First-principles data

When the reaction C2H4(g) → C2H4* (addition to dangling bonds; one C atom bonds to each site) at two neighbouring atoms of a step's edge (bare C and bare C) on otherwise H-covered 4H-SiC(0001) with bilayer steps (2.62 nm² cell) is calculated with r2SCAN+rVV10 (remark: a structure isn't fully relaxed; its electronic state is in doubt), the C-C distance at the transition state (a bond that the reaction forms, shorter of two) is 2.23 Å, the C-C distance at the transition state (a bond that the reaction forms, longer of two) is 3.51 Å and the lower bound on ν‡ (imaginary mode, absolute value) is 339 cm-1.
We ran HSE06 ΔSCF on an O atom (bonded to 2 Si at 1.65 Å with an angle of 147°; 4.2 Å from the defect's centre; 0.2 Å into the Si0.75Ge0.25 from the interface) at interstitial H (charge -1; 0.2 Å into the amorphous SiO2 from the interface) in a stack of SiO$_2$/strained-Si$_{0.75}$Ge$_{0.25}$(001) (in-plane lattice constant of Si) (remark: atoms' shifts narrowly missed their lab check; one small model of the interface; the alloy is an ordered stand-in; includes this model's interface dipole) and found that its O 1s core-electron binding energy shift (ΔCEBE), zeroed at the interior average of the amorphous SiO$_2$ film without the defect is -1.60 eV.
When a surface O atom (bonded to In, and to C and Al of the adsorbate; 0.7 Å above the adsorbate-free surface's top heavy atom) beside reacted AlMe2Cl (split into CH3AlCl (on O) and CH3 (on O)) on pristine surface of amorphous InGaZnO$_4$ (coverage 0.86 per nm²) is calculated with PBEsol ΔSCF on r2SCAN+rVV10 geometries (remark: its lab check passed, but had no case like this; one small patch, and a learned potential made the glass; other products may be lower), the BE(O 1s) relative to E$_{vac}$ of the surface prior to adsorption (single-line experimental calibration) is 538.16 eV and the ΔBE(O 1s) vs. the substrate peak is 2.07 eV.
When the reaction [C2H5O]* + Hf(NMe2)4 → NMe2* + [C2H5O]Hf(NMe2)3 (Hf(NMe2)4 = tetrakis(dimethylamido)hafnium) at a full inhibitor layer of ethanol (bound by EtOH + OH* → C2H5O* + H2O; 5.6 per nm²) on Cu$_2$O(100) with 5.6 bridging OH/nm² (model of native copper oxide) (1.43 nm² cell) is calculated with r2SCAN+rVV10 (remark: not checked against measurements; a higher saddle may lie on the way; from a constrained structure, not a true saddle), the transition-state level, with the zero of energy at the separated reactants is 1.35 eV and the activation barrier from the adsorbed state is 1.94 eV.
When a C atom (in C2H6N; bonded to 3 H and N; one of 2 alike) of the adsorbed product of the step SiMe3(NMe2) → SiMe3* + NMe2* on clean Ru(0001) (coverage 0.99 per nm²) is calculated with RPBE ΔSCF on r2SCAN+rVV10 geometries (remark: not checked against measurements; the product may have lower forms), the C 1s core-electron binding energy shift (ΔCEBE) from C with 3 H and one N as bonded neighbours in an isolated DMATMS molecule, adsorbate-free work function added is -1.14 eV.
We ran transition-state theory on ωB97M-V//r2SCAN+rVV10 on the ligand transfer F* + B(CH3)3 → CH3* + BF(CH3)2, which hands CH3 to a top Zn atom (originally bonded to 4 F and 1 O) on F-terminated wurtzite ZnO(10$\bar{1}$0) with 11.9 F/nm² (1.34 nm² cell) (remark: r2SCAN+rVV10 missed its lab check on barriers; the surface is metastable, as it has a lower form) and found that its log10 of the rate constant (s⁻¹) from the adsorbed state at 150 °C is 5.4, its log10 of the rate constant (s⁻¹) from the adsorbed state at 250 °C is 6.8 and its log10 of the rate constant (s⁻¹) from the adsorbed state at 350 °C is 7.8.
When the etch step *WF5 + *F → WF6(g) (the W is an adatom, and takes F from the terrace) on (110) surface of tungsten carrying 8.0 F per nm² on the terrace (1.13 nm² cell) is calculated with r2SCAN+rVV10, the interatomic W-F distance in the activated complex (bond made by the reaction) is 2.03 angstrom, the W-F interatomic distance at the saddle point, shorter of two bonds the reaction breaks is 2.67 angstrom, the W-F interatomic distance at the saddle point, longer of two bonds the reaction breaks is 3.99 angstrom and the lower bound on the imaginary-mode wavenumber of the transition state is 84 cm-1.
When the reaction O-H* + HfCl4 → O-HfCl3* + HCl on disordered RuO$_2$ layer on Ru(0001), with 3.8 OH per nm² (a model of ruthenium's native oxide) (1.57 nm² cell) is calculated with RPBE//r2SCAN+rVV10 (remark: not checked against measurements; its electronic state is in doubt; one patch of a glass that a learned potential made), the reaction energy from the separated reactants to the adsorbed products is 0.94 eV, the overall reaction energy, separated reactants to separated products is 0.84 eV and the by-product desorption energy is -0.09 eV.
When gaseous WCl5(NHMe2)⁺ (singlet, cation of: pentachloro(dimethylamine)tungsten) is calculated with ωB97X-D3(BJ), the Hirshfeld charge of the tungsten atom is 0.62 e, the minimum Hirshfeld charge on a single Cl atom is -0.02 e, the most positive Hirshfeld charge on a single Cl atom is 0.07 e and the Hirshfeld charge on the dimethylamine ligand is 0.34 e.
When the gas-phase dissociative electron attachment e⁻ + Bi(OMe) → Bi⁻ + OCH3 is calculated with CCSD(T)//ωB97X-D3(BJ) (remark: not checked against measurements), the thermochemical onset at 0 K is 1.11 eV.
When Al_Rh-V_Rh pair in cubic RhAl in Pm$\bar{3}$m is calculated with PBEsol + transition-state theory with r2SCAN vibrations (remark: the same calculation in r2SCAN missed its lab check on diffusion in compounds), the log10 D$_d$ (D$_d$ in cm²/s, diffusivity of the defect itself, T = 300 °C) is -31.7.
When an unsupported 6-cation-layer ZrO$_2$ ($\bar{1}$11) slab cleaved from the monoclinic P21/c phase (bare, doped with 1 Ge for Zr per 44 Å² cell, dopants in the outermost cation layer) is calculated with one-shot HSE06 on r2SCAN+rVV10 orbitals and geometries (remark: the same calculation in r2SCAN+rVV10 missed its lab check), the segregation energy from the film's middle (negative if favorable) is -0.434 eV per Ge.
When MoOF4 adsorbed on a full inhibitor layer of acetic acid (bound by AcOH + OH* → C2H3O2* + H2O; 5.4 per nm²) on amorphous Al2O3 with 7.2 OH per nm² (1.11 nm² cell) is calculated with transition-state theory on r2SCAN+rVV10 (remark: not checked against measurements; one patch of a glass that a learned potential made; the reference layer relaxed to a lower form; the slab has a lower form; with estimated vibrations), the log10 A (s⁻¹), molecular desorption, 400 °C is 18.0.
We ran CCSD(T)//ωB97X-D3(BJ) on the gas-phase dissociative ionization e⁻ + AsFBr2 → AsBr2 + F⁺ + 2 e⁻ (remark: not checked against measurements) and found that its thermochemical onset at 0 K is 21.77 eV.
When the band of the symmetric B-H stretch of BH2 bonded to Ge and Si (one mode per cell) at the reacting site after the step B2H6(g) → BH3* + BH3(g) (at the two atoms of one dimer (bare Si and bare Ge)) on otherwise H-covered Si(001)-2×1 (2.4 nm² cell) is calculated with r2SCAN+rVV10 (remark: not checked against measurements; this method's intensities are noisy on Si and Ge, and weak ones by twofold or more; the product may have lower forms), the IR band intensity per simulation cell (electric field along the surface normal) is 23 km/mol.
When the potassium–palladium neutral-atom pair in isolation (lowest electronic state found, relative to the separate atoms) is calculated with scalar-relativistic r2SCAN (remark: not checked against measurements), the interatomic potential at 2 Å is -0.409 eV and the interatomic potential at 2.2 Å is -1.109 eV.
We ran r2SCAN+rVV10 on wurtzite Al0.75Sc0.25N with La on 16.7% of the cation sites ((0001) film at 0% biaxial strain, one quasi-random Al28Sc12La8N48 cell, single domain) (remark: this method missed its lab check) and found that its effective d$_{33}$ of a film clamped by its substrate, along the film normal is 9.24 pm/V.
When the gas-phase reaction PtF6 → PtF5 + F is calculated with a collision-limit estimate on ωB97M-V//PBE0-D3(BJ) with Lindemann falloff (remark: not checked against measurements; spin-orbit coupling is treated only roughly), the log₁₀ k$_{ub}$ (s⁻¹), upper bound at T = 300 °C and p(N$_2$) = 100 Pa is -0.1.
We ran ωB97X-D3(BJ) on gaseous SnH2(OMe)⁺ (singlet, cation of: dihydrido(methoxo)tin) and found that its zero-point energy E$_{ZP}$ is 1.510 eV, its minimum harmonic frequency ω$_{min}$ is 107 cm-1 and its highest harmonic frequency is 3188 cm-1.
We ran r2SCAN+rVV10 on wurtzite Al$_{0.67}$Sc$_{0.33}$N with 4.17% Zn and 4.17% Hf on the cation sublattice (stress-free, one quasi-random Al28Sc16Hf2Zn2N48 cell, single domain) (remark: this method missed its lab check) and found that its piezoelectric charge coefficient (d33) is 28.9 pm/V, its piezoelectric charge coefficient (d31) is -10.4 pm/V, its piezoelectric charge coefficient (d15) is -2.5 pm/V and its piezoelectric strain coefficient d33,f of a laterally clamped film, along c is 14.15 pm/V.
When the gas-phase dissociation CHF2CF2CH2F → CHF2CF2CHF + H (parent molecule: 1,1,2,2,3-pentafluoropropane) is calculated with ωB97M-V//ωB97X-D3(BJ) (remark: not checked against measurements), the bond dissociation energy D_0 is 4.27 eV.
We ran HSE06 on r2SCAN geometries on an O atom (bonded to 1 In, 1 Ga and 1 Zn; 2.50 Å from the defect) at an O vacancy holding one H (charge -1; as H on metal; the missing O was bonded to 1 In, 1 Ga and 2 Zn; nearest metals Ga at 1.5 Å, Zn at 1.9 Å, Zn at 2.6 Å, In at 2.7 Å and Ga at 3.6 Å) in amorphous oxide with a metal composition of In:Ga:Zn = 1:3:2 (remark: such values missed their lab check; a learned potential made the glass; it may ionize in a larger cell; metals trap two of the electrons, and in HSE06 such forms are almost never as stable as charge +1) and found that its ¹⁷O quadrupole coupling C_Q (eQV_zz/h) is 4.67 MHz.
When an O atom (bonded to 1 In and 2 Ga; 3.98 Å from the defect) at interstitial H (charge -1; as a hydroxyl; nearest metals In at 2.4 Å, In at 2.5 Å, Ga at 2.8 Å, In at 2.9 Å and In at 3.0 Å) in amorphous ternary oxide containing indium and gallium in a mole ratio of 1 to 1 is calculated with LAK on r2SCAN geometries (remark: such values missed their lab check; a learned potential made the glass; it may ionize in a larger cell; metals trap two of the electrons, and in HSE06 such forms are almost never as stable as charge +1; includes a lasting rearrangement of the glass), the ¹⁷O quadrupole coupling C_Q (eQV_zz/h) is 6.17 MHz.
We ran DFT (PBEsol) on magnesium-doped wurtzite ZnO (33.3% of cation sites) ((0001) film at +2% biaxial strain, one quasi-random Zn32Mg16O48 cell) (remark: not checked against measurements) and found that its lattice parameter a is 3.310 angstrom and its lattice constant c is 5.057 angstrom.